Simulation summary

crystal & system & functional & remark & Huang Rhys factor (charge 0, from the geometry of charge -1) & effective phonon energy (charge 0, along the 0/-1 configuration coordinate) [meV] & Huang Rhys factor (charge -1, from the geometry of charge 0) & effective phonon energy (charge -1, along the 0/-1 configuration coordinate) [meV] & emission width at 0 K (hole capture at charge -1) [eV] \\
\hline
low quartz (SiO$_2$) & Na$_{i}$-Hf$_{Si}$ complex, total magnetization (μB): 1 for q = 0, 0 for q = -1 & DD-r²SCAN & one charge is never the lowest (negative U); one vibration describes it poorly; such values missed their lab check & 87 & 38 & 80 & 33 & 0.52 \\